Simulation summary

With LAK on r2SCAN geometries, we obtain for an O atom (of a hydroxyl; neighbours In at 2.20 Å (which has 6 O), In at 2.20 Å (4 O), In at 2.25 Å (6 O); H at 0.999 Å; 1.0 Å from the defect) at an O vacancy holding two H (charge +2; as one H on metal and a hydroxyl; the missing O was bonded to 2 In, 1 Ga and 1 Zn; nearest metals In at 2.0 Å, In at 2.2 Å, Ga at 2.2 Å, Zn at 2.9 Å and Ga at 3.4 Å) in In-Ga-Zn oxide (amorphous, 3:1:2 metal atomic ratio) (remark: such values missed their lab check; a learned potential made the glass) a ¹⁷O quadrupole coupling constant (C_Q) of -4.77 MHz and a quadrupole asymmetry parameter η of 0.46.
With LAK on r2SCAN geometries, we obtain for an O atom (bonded to 3 Zn; 3.05 Å from the defect) at an O vacancy (charge +2; the missing O was bonded to 4 Zn; nearest metals Zn at 2.2 Å, Zn at 2.3 Å, Zn at 2.5 Å, Zn at 2.6 Å and Zn at 2.7 Å) in In-Ga-Zn oxide (amorphous, 1:3:6 metal atomic ratio) (remark: such values missed their lab check; a learned potential made the glass; the sign means little, as η is near 1) a ¹⁷O quadrupole coupling constant (C_Q) of 4.55 MHz.
With LAK on r2SCAN geometries, we obtain for an O atom (bonded to 2 In, 1 Ga and 1 Zn; 3.97 Å from the defect) at interstitial H (charge -1; as a hydroxyl; nearest metals Ga at 2.5 Å, Zn at 2.5 Å, Ga at 2.9 Å, Zn at 2.9 Å and Zn at 3.2 Å) in amorphous InGaZnO4 of low density (4.75 g/cm³) (remark: such values missed their lab check; a learned potential made the glass; metals trap two of the electrons, and in HSE06 such forms are almost never as stable as charge +1; includes a lasting rearrangement of the glass) a ¹⁷O quadrupole coupling constant (C_Q) of 3.52 MHz.
Calculations on an O atom (bonded to 2 In and 2 Ga; 3.91 Å from the defect) at an O vacancy holding one H (charge +1; as H on metal; the missing O was bonded to 1 In and 2 Ga; nearest metals Ga at 1.9 Å, Ga at 2.0 Å, In at 2.3 Å, In at 3.3 Å and Ga at 3.5 Å) in amorphous In-Ga oxide (In:Ga = 1:2) with r²SCAN (remark: such values missed their lab check; a learned potential made the glass) yield a ¹⁷O quadrupole coupling constant (C_Q) of 3.29 MHz and a quadrupole asymmetry parameter η of 0.79.
Calculations on an O atom (bonded to 2 Ga and 1 Zn; 3.11 Å from the defect) at interstitial H (charge -1; as H on metal; nearest metals In at 1.8 Å, Zn at 2.0 Å, In at 2.8 Å, Ga at 2.9 Å and Zn at 3.2 Å) in In-Ga-Zn oxide (amorphous, 1:3:2 metal atomic ratio) with LAK on r2SCAN geometries (remark: such values missed their lab check; a learned potential made the glass; usually not the lowest form at this charge) yield a ¹⁷O quadrupole coupling constant (C_Q) of 4.02 MHz.
Calculations on an O atom (bonded to 2 In and 1 Ga; 2.80 Å from the defect) at an O vacancy (charge +2; the missing O was bonded to 2 In and 1 Ga; nearest metals In at 2.2 Å, In at 2.2 Å, Ga at 2.3 Å, Ga at 3.5 Å and Ga at 3.5 Å) in amorphous In-Ga oxide (In:Ga = 1:1) with r²SCAN (remark: such values missed their lab check; a learned potential made the glass) yield a ¹⁷O quadrupole coupling constant (C_Q) of 5.92 MHz and a quadrupole asymmetry parameter η of 0.25.
With HSE06 on r2SCAN geometries, we obtain for an O atom (bonded to 4 In; 2.89 Å from the defect) at an O vacancy holding two H (charge 0; as two H on metals; the missing O was bonded to 2 In and 2 Ga; nearest metals Ga at 2.1 Å, In at 2.1 Å, Ga at 2.2 Å, In at 2.5 Å and Ga at 3.3 Å) in non-crystalline In-Ga oxide of metal composition In:Ga = 3:1 (remark: such values missed their lab check; a learned potential made the glass) a ¹⁷O quadrupole coupling constant (C_Q) of 1.97 MHz.
Calculations on an O atom (bonded to 3 Ga; to 2 Ga without the defect; 3.04 Å from the defect) at an O vacancy (charge 0; the missing O was bonded to 3 Ga; nearest metals Ga at 1.7 Å, Ga at 1.9 Å, Ga at 3.1 Å, Ga at 3.2 Å and Ga at 3.7 Å) in amorphous-phase Ga2O3 with LAK on r2SCAN geometries (remark: such values missed their lab check; a learned potential made the glass; includes a lasting rearrangement of the glass) yield a ¹⁷O quadrupole coupling constant (C_Q) of -4.90 MHz.
With LAK on r2SCAN geometries, we obtain for an O atom (bonded to 4 In; 3.42 Å from the defect) at an O vacancy (charge 0; the missing O was bonded to 3 In; nearest metals In at 1.9 Å, In at 2.5 Å, In at 2.5 Å, In at 3.1 Å and In at 3.3 Å) in non-crystalline In-Zn oxide of metal composition In:Zn = 5:1 (remark: such values missed their lab check; a learned potential made the glass; it may ionize in a larger cell) a ¹⁷O quadrupole coupling constant (C_Q) of -2.05 MHz.
Calculations on an O atom (bonded to 2 In and 2 Zn; 2.63 Å from the defect) at an O vacancy (charge 0; the missing O was bonded to 2 Ga and 1 Zn; nearest metals Ga at 1.4 Å, Ga at 1.4 Å, Zn at 2.1 Å, In at 3.1 Å and Zn at 3.2 Å) in In-Ga-Zn oxide (amorphous, 1:1:2 metal atomic ratio) with LAK on r2SCAN geometries (remark: such values missed their lab check; a learned potential made the glass) yield a ¹⁷O quadrupole coupling constant (C_Q) of 1.83 MHz.
With LAK on r2SCAN geometries, we obtain for an O atom (bonded to 2 Ga and 1 Zn; 3.07 Å from the defect) at interstitial H (charge -1; as a hydroxyl; nearest metals Zn at 2.2 Å, Zn at 2.4 Å, Zn at 2.4 Å, Ga at 2.6 Å and In at 2.9 Å) in amorphous In-Ga-Zn oxide (In:Ga:Zn = 1:1:4) (remark: such values missed their lab check; a learned potential made the glass; it may ionize in a larger cell; metals trap two of the electrons, and in HSE06 such forms are almost never as stable as charge +1) a ¹⁷O quadrupole coupling constant (C_Q) of 4.42 MHz.
With LAK on r2SCAN geometries, we obtain for an O atom (bonded to 2 Ga and 1 Zn at 1.84 to 2.03 Å) in non-crystalline Ga-Zn oxide of metal composition Ga:Zn = 2:1 (undefected host, quenched structure no. 1) (remark: such values missed their lab check; a learned potential made the glass) a ¹⁷O quadrupole coupling constant (C_Q) of 5.09 MHz.
Calculations on an O atom (bonded to 1 Ga and 3 Zn; 3.29 Å from the defect) at an O vacancy holding two H (charge +2; as one H on metal and a hydroxyl; the missing O was bonded to 3 In; nearest metals In at 2.1 Å, In at 2.5 Å, Zn at 2.8 Å, In at 2.9 Å and Zn at 3.4 Å) in In-Ga-Zn oxide (amorphous, 4:2:3 metal atomic ratio) with LAK on r2SCAN geometries (remark: such values missed their lab check; a learned potential made the glass) yield a ¹⁷O quadrupole coupling constant (C_Q) of -3.55 MHz.
With r²SCAN, we obtain for an O atom (bonded to 2 In and 2 Zn at 2.00 to 2.30 Å) in amorphous In-Ga-Zn oxide (In:Ga:Zn = 3:1:1) (defect-free, quenched sample 2) (remark: such values missed their lab check; a learned potential made the glass; the sign means little, as η is near 1) a ¹⁷O quadrupole coupling constant (C_Q) of 2.02 MHz and a quadrupole asymmetry parameter η of 0.90.
With LAK on r2SCAN geometries, we obtain for an O atom (bonded to 1 In, 1 Ga and 1 Zn at 1.85 to 2.13 Å) in In-Ga-Zn oxide (amorphous, 5:1:3 metal atomic ratio) (undefected host, quenched structure no. 1) (remark: such values missed their lab check; a learned potential made the glass) a ¹⁷O quadrupole coupling constant (C_Q) of 4.13 MHz.
With LAK on r2SCAN geometries, we obtain for an O atom (bonded to 2 In and 1 Ga at 1.86 to 2.13 Å) (the lower in coupling of 2 such) in In-Ga-Zn oxide (amorphous, 1:2:1 metal atomic ratio) (undefected host, quenched structure no. 4) (remark: such values missed their lab check; a learned potential made the glass) a ¹⁷O quadrupole coupling constant (C_Q) of 4.18 MHz.